Calculated properties

Q: What does hybrid DFT (HSE06) give for Al in place of Si at the interface of Mo(110) on 4H-SiC(0001) (1.22×10¹⁴ per cm²) (remark: the reference site may not be converged; a lone dopant may differ; an idealized interface; the same calculation in r2SCAN failed its lab check on Si and Ge)?
A: The interface segregation energy relative to bulk 4H-SiC is -1.18 eV.

Q: What does DFT (r2SCAN) give for (101)-oriented TiSi contact on (001)-oriented silicon, with boron substituted for silicon at the interface (1.69×10¹⁴/cm²) (remark: a lone dopant may differ; an idealized interface; this method failed its lab check)?
A: The E_seg (from bulk Si) is -0.70 eV, the segregation energy from bulk TiSi is -0.46 eV, the E(impurity in TiSi) − E(impurity in Si) is -0.24 eV and the ΔΦBn (doped − undoped) is 0.03 eV.

Task: estimate the hybrid DFT (HSE06) result for Pd(001)/GaAs(001) interface with Te on the As site (1.56×10¹⁴/cm²) (remark: the reference site may not be converged; a lone dopant may differ; an idealized interface; the same calculation in r2SCAN failed its lab check on Si and Ge).
Answer: segregation energy from bulk GaAs -1.23 eV

Task: estimate the hybrid DFT (HSE06) result for F_i at the Ti₃SiC₂(0001)/4H-SiC(0001) interface (3.05×10¹⁴/cm²) (remark: the reference site may not be converged; a lone dopant may differ; an idealized interface; the same calculation in r2SCAN failed its lab check on Si and Ge).
Answer: interface segregation energy relative to bulk 4H-SiC -3.98 eV, segregation energy from bulk Ti₃SiC₂ -0.71 eV and impurity energy difference between bulk Ti₃SiC₂ and bulk 4H-SiC, E(Ti₃SiC₂) − E(4H-SiC) -3.27 eV

Q: What does DFT (r2SCAN) give for TiN(001)/Si(001) interface with As substituted for Si (1.35×10¹⁴/cm²) (remark: the reference site may not be converged; an idealized interface; this method failed its lab check)?
A: The E_seg (from bulk Si) is -1.41 eV.

Q: What does DFT (r2SCAN) give for Bi_Ge or Bi_Si at the Ge/Si(110) interface (1.59×10¹⁴/cm²)?
A: The E_seg (from bulk Si) is -0.01 eV, the E_seg (from bulk Ge) is 0.02 eV and the impurity energy in bulk germanium relative to bulk silicon is -0.03 eV.

Task: estimate the DFT (r2SCAN) result for P in place of Si at the interface of TiC(111) on 4H-SiC(000-1) (0.76×10¹⁴ per cm²) (remark: a nearly equal site gives another shift; the reference site may not be converged; an idealized interface; this method failed its lab check on Si and Ge).
Answer: interface segregation energy relative to bulk 4H-SiC -0.19 eV

Q: What does DFT (r2SCAN) give for interstitial O at the GaP/Si(001) interface (0.84×10¹⁴/cm²)?
A: The E_seg (from bulk Si) is -0.10 eV, the segregation energy from bulk GaP is -1.58 eV and the change in the band discontinuities (GaP minus silicon) is 0.01 eV.

Task: estimate the DFT (r2SCAN) result for NiSi₂(110)/Si(110) interface with Sb substituted for Si (1.59×10¹⁴/cm²) (remark: a nearly equal site gives another shift; an idealized interface; this method failed its lab check).
Answer: E_seg (from bulk Si) -0.51 eV, segregation energy from bulk NiSi₂ -1.29 eV, E(impurity in NiSi₂) − E(impurity in Si) 0.77 eV and ΔΦBn (doped − undoped) -0.12 eV

Task: estimate the hybrid DFT (HSE06) result for (111)-oriented TiSi contact on (001)-oriented silicon, with germanium substituted for silicon at the interface (1.12×10¹⁴/cm²) (remark: an idealized interface; the same calculation in r2SCAN failed its lab check).
Answer: E_seg (from bulk Si) -0.13 eV, segregation energy from bulk TiSi -0.47 eV, E(impurity in TiSi) − E(impurity in Si) 0.35 eV and ΔΦBn (doped − undoped) -0.02 eV

Task: estimate the DFT (r2SCAN) result for Bi-doped type-B NiSi₂/Si(111) interface (Bi on Si site) (1.95×10¹⁴/cm²) (remark: a nearly equal site gives another shift; an idealized interface; this method failed its lab check).
Answer: E_seg (from bulk Si) -0.59 eV, segregation energy from bulk NiSi₂ -1.86 eV, E(impurity in NiSi₂) − E(impurity in Si) 1.27 eV and ΔΦBn (doped − undoped) -0.35 eV

Q: What does DFT (r2SCAN) give for P in place of As at the interface of Al0.25Ga0.75As on GaAs(001) (0.78×10¹⁴ per cm²)?
A: The segregation energy from bulk GaAs is -0.03 eV, the segregation energy from bulk Al₀.₂₅Ga₀.₇₅As is 0.00 eV and the shift in band alignment of Al₀.₂₅Ga₀.₇₅As with respect to GaAs is 0.00 eV.

Q: What does DFT (r2SCAN) give for interfacial Sn occupying an Ge-or-Si site in the NiSi₀.₅Ge₀.₅(010)/Si₀.₅Ge₀.₅(001) contact (0.81×10¹⁴/cm²) (remark: an idealized interface; this method failed its lab check)?
A: The segregation energy from bulk Si₀.₅Ge₀.₅ is -0.33 eV, the segregation energy from bulk NiSi₀.₅Ge₀.₅ is -0.38 eV and the ΔΦBn (doped − undoped) is -0.02 eV.

Task: estimate the DFT (r2SCAN) result for Sn_Ge or Sn_Si at the Ge/Si₀.₂₅Ge₀.₇₅(001) heterointerface (0.79×10¹⁴/cm²) (remark: the alloy is an ordered stand-in).
Answer: segregation energy from bulk Si₀.₂₅Ge₀.₇₅ 0.00 eV, E_seg (from bulk Ge) -0.01 eV and band offset shift (Ge − Si₀.₂₅Ge₀.₇₅) 0.00 eV

Q: What does DFT (r2SCAN) give for germanium replacing silicon at the interface between type-A NiSi₂(111) and Si(111) (0.49×10¹⁴/cm²) (remark: an idealized interface; this method failed its lab check)?
A: The E_seg (from bulk Si) is -0.01 eV, the segregation energy from bulk NiSi₂ is -0.47 eV and the ΔΦBn (doped − undoped) is 0.00 eV.

Task: estimate the hybrid DFT (HSE06) result for (101)-oriented NiSi contact on (111)-oriented silicon, with gallium substituted for silicon at the interface (1.95×10¹⁴/cm²) (remark: an idealized interface; the same calculation in r2SCAN failed its lab check).
Answer: E_seg (from bulk Si) -1.22 eV, segregation energy from bulk NiSi -0.39 eV, E(impurity in NiSi) − E(impurity in Si) -0.83 eV and ΔΦBn (doped − undoped) 0.14 eV

Task: estimate the DFT (r2SCAN) result for O as an interstitial at the interface of TiN(001) on Si(001) (1.35×10¹⁴ per cm²) (remark: the contact is strongly strained; an idealized interface; this method failed its lab check).
Answer: E_seg (from bulk Si) -1.64 eV, segregation energy from bulk TiN -5.66 eV and E(impurity in TiN) − E(impurity in Si) 4.02 eV

Q: What does hybrid DFT (HSE06) give for interstitial Cu at the Ge/Si(001) interface (1.69×10¹⁴/cm²) (remark: another sort of site lies lower)?
A: The E_seg (from bulk Si) is 0.03 eV, the E_seg (from bulk Ge) is -0.38 eV and the impurity energy in bulk germanium relative to bulk silicon is 0.40 eV.

Q: What does hybrid DFT (HSE06) give for Al in place of Ge at the interface of GeO2 on Ge(001) (1.55×10¹⁴ per cm²) (remark: a nearly equal site gives another shift; a lone dopant may differ; an idealized interface; this method failed its lab check)?
A: The E_seg (from bulk Ge) is -2.57 eV.

Q: What does DFT (r2SCAN) give for interstitial Br at the Si₀.₅Ge₀.₅/Ge(001) interface (1.55×10¹⁴/cm²) (remark: the alloy is an ordered stand-in)?
A: The E_seg (from bulk Ge) is -0.09 eV, the segregation energy from bulk Si₀.₅Ge₀.₅ is -0.06 eV and the E(impurity in Si₀.₅Ge₀.₅) − E(impurity in Ge) is -0.02 eV.

Q: What does DFT (r2SCAN) give for Pt substituting for Co at the CoSi₂(001)/Si(001) interface with a half monolayer of Co (1.69×10¹⁴/cm²) (remark: the contact is strongly strained; an idealized interface; this method failed its lab check)?
A: The segregation energy from bulk CoSi₂ is -0.17 eV.

Task: estimate the DFT (r2SCAN) result for interstitial chlorine segregated at the NiSi₂(110)/Si(110) interface (1.59×10¹⁴/cm²) (remark: another sort of site lies lower; an idealized interface; this method failed its lab check).
Answer: E_seg (from bulk Si) -0.76 eV, segregation energy from bulk NiSi₂ -3.52 eV, E(impurity in NiSi₂) − E(impurity in Si) 2.75 eV and ΔΦBn (doped − undoped) 0.10 eV

Q: What does DFT (r2SCAN) give for TiN(001)/Si(001) interface with Sn substituted for Si (0.67×10¹⁴/cm²) (remark: an idealized interface; this method failed its lab check)?
A: The E_seg (from bulk Si) is -0.44 eV and the ΔΦBn (doped − undoped) is -0.01 eV.

Q: What does DFT (r2SCAN) give for interfacial In occupying an Ge-or-Si site in the NiSi₀.₅Ge₀.₅(101̄)/Si₀.₅Ge₀.₅(111) contact (1.88×10¹⁴/cm²) (remark: an idealized interface; this method failed its lab check)?
A: The segregation energy from bulk Si₀.₅Ge₀.₅ is -1.30 eV, the segregation energy from bulk NiSi₀.₅Ge₀.₅ is -0.65 eV, the site-energy difference ΔE (NiSi₀.₅Ge₀.₅ interior − Si₀.₅Ge₀.₅ interior) is -0.65 eV and the ΔΦBn (doped − undoped) is 0.10 eV.

Q: What does DFT (r2SCAN) give for C_Si substitutional defect at the Si(001)-SiO₂ interface, graded-interface model (0.42×10¹⁴/cm²) (remark: an idealized interface; this method failed its lab check)?
A: The E_seg (from bulk Si) is -0.70 eV and the upward shift of the SiO₂ band edges relative to silicon caused by the dopant is -0.02 eV.

Task: estimate the DFT (r2SCAN) result for Pb_Ge or Pb_Si at the Si₀.₅Ge₀.₅/Si(111) interface (1.95×10¹⁴/cm²) (remark: the alloy is an ordered stand-in).
Answer: E_seg (from bulk Si) -0.05 eV, segregation energy from bulk Si₀.₅Ge₀.₅ -0.07 eV, E(impurity in Si₀.₅Ge₀.₅) − E(impurity in Si) 0.02 eV and change in the band discontinuities (Si₀.₅Ge₀.₅ minus silicon) -0.01 eV

Q: What does hybrid DFT (HSE06) give for (110)-oriented MoSi₂ contact on (001)-oriented silicon, with antimony substituted for silicon at the interface (1.12×10¹⁴/cm²) (remark: the reference site may not be converged; an idealized interface; the same calculation in r2SCAN failed its lab check)?
A: The E_seg (from bulk Si) is -1.03 eV, the segregation energy from bulk MoSi₂ is -2.18 eV and the E(impurity in MoSi₂) − E(impurity in Si) is 1.16 eV.